Calculated properties

(11$\bar{2}$0) AlGaO$_{3}$ surface (R$\bar{3}$, #148), film 4.9 angstroms in thickness; PBEsol; electron affinity 4.7 eV
TiTa$_{3}$C$_{4}$ (Pmmm, #47), neutral Ti-on-Ta antisite (site 1 of 2), 32-atom host supercell, chemical potentials taken from the elemental phases; PW91 (remark: doubtful: it includes the strain energy of another functional's geometry); formation energy -0.8 eV